Computed values

## NH$_2$ adsorbed on the (111) face of rhodium with an existing adlayer of 1.9 EtCp/nm², 1.57 nm² cell
r2SCAN+rVV10//rev-vdW-DF2 results
remark: the same calculation in rev-vdW-DF2 missed its lab check on clean surfaces; the slab's lower magnetic state isn't used
formation energy (against NH3(g) and H2(g)): -0.31 eV

## atomic O on O-precovered Ru(0001) (10.1 O/nm²), 1.59 nm² cell
r2SCAN+rVV10//rev-vdW-DF2 results
remark: the same calculation in rev-vdW-DF2 missed its lab check on clean surfaces
formation energy (against H2O(g) and H2(g)): 0.10 eV

## CH$_3$C(O)CHC(CH$_2$)O/Mo(111)
RPBE//rev-vdW-DF2 results
remark: the same calculation in rev-vdW-DF2 missed its lab check
formation energy (against CH4(g), H2O(g) and H2(g)): 4.96 eV

## N(CH$_3$)$_2$ adspecies on the Si termination of tetragonal MoSi$_2$(112)
optB88-vdW//rev-vdW-DF2 results
remark: the same calculation in rev-vdW-DF2 missed its lab check
formation energy (against CH4(g), NH3(g) and H2(g)): 0.54 eV

## self-trapped holes (a peroxide at charge +2) in amorphous InGaZnO4 of low density (5.53 g/cm³), on atoms within a few Å of an O site at the top of the valence band, originally bonded to Ga at 2.00 Å, Zn at 2.06 Å, In at 2.08 Å, In at 2.16 Å, Fermi level at the conduction band minimum, against the perfect film
HISS results
remark: a learned potential made the glass; not checked against measurements, and a related check on crystals missed; one site in one model; includes a lasting rearrangement of the glass
formation energy (charge +2): 4.85 eV

## CH$_2$CNCH$_2$/Cu(111)
RPBE//rev-vdW-DF2 results
remark: the same calculation in rev-vdW-DF2 missed its lab check
formation energy (against CH4(g), NH3(g) and H2(g)): 6.15 eV

## CCH2CH2C adsorbed on Ir(111) precovered with 5.8 O per nm², 1.03 nm² cell
rev-vdW-DF2 results
remark: this method missed its lab check on clean surfaces
formation energy (against CH4(g) and H2(g)): 3.42 eV
change in adsorption energy from the clean surface (positive if weaker): 0.80 eV

## AlH(Me-amd) adsorbed on Al/Ni-terminated NiAl(110), Me-amd: N,N'-dimethylacetamidinate
rev-vdW-DF2 results
remark: this method missed its lab check
formation energy (against Al(s), CH4(g), NH3(g) and H2(g)): 2.09 eV

## cyclo[C(CH$_2$CH$_3$)CH$_2$CH$_2$CH$_2$CH$_2$] on Si-terminated IrSi(011) (axes b < a < c)
rev-vdW-DF2 results
remark: this method missed its lab check
formation energy (against CH4(g) and H2(g)): 3.95 eV

## interstitial Cl in amorphous In-Zn oxide (In:Zn = 2:1), at a site where it rests at charge -1 as a chloride ion, with Cl bonded to Zn at 2.38 Å, Zn at 2.39 Å, In at 2.67 Å, Fermi level at the conduction band minimum, against ½Cl2
HSE06 results
remark: a learned potential made the glass; not checked against measurements; one site in one model; includes a lasting rearrangement of the glass
formation energy (charge -1): -0.01 eV